Computed values

| Crystal | Space group | System | Theory | Remark | Surface energy [J/m2] | experiment |
|---|---|---|---|---|---|---|
| ordered RuP0.5As0.5 | #26 | (010)-oriented surface, 6.5 Å film | vdW-DF-cx | doubtful: it includes the strain energy of another functional's geometry | 2.43 | - |
| Ba2YNbO6 (barium yttrium niobate) | #225 | (110)-oriented surface, 12.0 Å film | LAK | doubtful: it includes the strain energy of another functional's geometry | 1.44 | - |
| PbCdTe2 | R-3m | (11-20) surface, 8.7 Å film | DFT (PBEsol) | doubtful: it includes the strain energy of another functional's geometry | 0.34 | - |
| orthorhombic chromium monoboride | - | (001)-oriented surface, 10.1 Å film | PET-OMat-S (machine-learned potential) | - | 3.88 | - |
| NiAl5 | #10 | (001)-oriented surface, 19.4 Å film | DFT-LDA | doubtful: it includes the strain energy of another functional's geometry | 0.92 | - |
| MgAl2 | #65 | (010)-oriented surface, 12.6 Å film | DFT-LDA | doubtful: it includes the strain energy of another functional's geometry | 0.92 | - |
| NiAs-type SnCu | - | (10-10)-oriented surface, 7.1 Å film | r2SCAN meta-GGA | doubtful: it includes the strain energy of another functional's geometry | 0.92 | - |
| CsCl-type caesium iodide | #221 | (110)-oriented surface, 9.9 Å film | DFT (PBE) | - | 0.11 | - |
| GaAlO3 | #148 | (0001)-oriented surface, 8.9 Å film | MACE-MPA-0 (machine-learned potential) | - | 1.00 | - |
| ZnGeN2 (zinc germanium dinitride) | #160 | (11-20)-oriented surface, 8.0 Å film | DFT (PBE) | doubtful: it includes the strain energy of another functional's geometry | 1.11 | - |
| scheelite-type strontium molybdate(VI) | #88 | (001)-oriented surface, 9.1 Å film | DFT (PBEsol) | doubtful: it includes the strain energy of another functional's geometry | 0.47 | - |
| γ-TaNO | - | (001)-oriented surface, 19.2 Å film | DFT (PBEsol) | - | 1.26 | - |
| ZrWTe8 | P422 | (100) surface, 19.8 Å film | DFT (PBE) | - | 0.15 | - |
| monoclinic LiYO2 | - | (010)-oriented surface, 15.2 Å film | DFT (PBE) | doubtful: it includes the strain energy of another functional's geometry | 1.35 | - |
| ordered Ta0.5Nb0.5Te4 | #89 | (100)-oriented surface, 19.4 Å film | RPBE | doubtful: it includes the strain energy of another functional's geometry | -0.07 | - |
| MoGeSi | #63 | (001)-oriented surface, 11.6 Å film | DFT (PBE) | - | 1.87 | - |
| chalcopyrite zinc germanium diphosphide | - | (110)-oriented surface, 5.8 Å film | DFT (PBE) | - | 0.77 | - |
| ordered InP0.4As0.6 | #160 | (11-20)-oriented surface, 8.6 Å film | PET-MAD-S 1.6+D3(BJ) (machine-learned potential) | - | 0.74 | - |
| Ta2O5 (ditantalum pentoxide) | #65 | (110)-oriented surface, 11.0 Å film | RPBE | doubtful: it includes the strain energy of another functional's geometry | 0.38 | - |
| LiCd | #227 | (110)-oriented surface, 9.2 Å film | BLYP | doubtful: it includes the strain energy of another functional's geometry | 0.47 | - |
| monoclinic caustic soda | - | (010)-oriented surface, 6.7 Å film | r2SCAN+D4 | doubtful: it includes the strain energy of another functional's geometry | 0.56 | - |
| B27 titanium monosilicide | - | (001)-oriented surface, 9.9 Å film | rev-vdW-DF2 | doubtful: it includes the strain energy of another functional's geometry | 2.69 | - |
| Fe2CoMn | #123 | (110)-oriented surface, 3.9 Å film | MEAM (force field) | - | 1.97 | - |
| Cu3Au-type PtNi3 | - | (111)-oriented surface, 4.2 Å film | MACE-MPA-0 (machine-learned potential) | - | 1.66 | - |
| Ni2CuAl | #25 | (110)-oriented surface, 4.2 Å film | EAM (force field) | - | 1.48 | - |
| Fe4Co | C2/m | (100) surface, 6.9 Å film | r2SCAN meta-GGA | doubtful: it includes the strain energy of another functional's geometry | 3.42 | - |
| SrNi2Ge2 | #139 | (100)-oriented surface, 4.2 Å film | DFT (PBE) | - | 0.95 | - |
| theta-aluminum(III) oxide | - | (100)-oriented surface, 17.4 Å film | rigid-ion Morse (force field) | - | 1.73 | Al2O3 (phase not stated): mean surface energy = 0.905 J/m² (polycrystal) |
| ordered PtGe0.5Si0.5 | #31 | (100)-oriented surface, 3.6 Å film | RPBE | doubtful: it includes the strain energy of another functional's geometry | 0.65 | - |
| CdZn2S3 | #119 | (100)-oriented surface, 7.9 Å film | CHGNet 0.3.0 (machine-learned potential) | - | 0.31 | - |
| rutile VO2 | P42/mnm | (001) surface, 5.6 Å film | SevenNet-l3i5 (machine-learned potential) | - | 1.07 | - |
| TiW | #65 | (010)-oriented surface, 9.1 Å film | DFT (PBE) | - | 2.42 | - |